First-principles data

formula & theory & remark & dissociation energy at 0 K [eV] \\
\hline
Zn(NCO)⁺ → Zn⁺ + NCO (gas phase) & ωB97M-V//ωB97X-D3(BJ) & not checked against measurements & 2.44 \\